Computed values

Task: estimate the PBE0-D3(BJ)/SMD//B3LYP-D4 result for the aqueous reaction HF + Si(OH)3(OSiF2(OH)) → SiF3(OH) + Si(OH)4 (undissociated molecules at 1 mol/L in pure water, no explicit solvent) (remark: checked against only a few measurements; the continuum hydrates HF too weakly).
Answer: ΔG_rxn at 25 °C -21.0 kJ mol⁻¹

Q: What does LC-ωPBE-D3(BJ)/SMD//B3LYP-D4 give for the aq. reaction producing Ge(OH)2(SiH3)2 + SiH4 from H2O + Ge(OH)(SiH3)3 (undissociated species, c = 1 mol/L, pure H2O as implicit solvent only) (remark: checked against only a few measurements)?
A: The ΔG_rxn at 25 °C is -15.9 kJ mol⁻¹.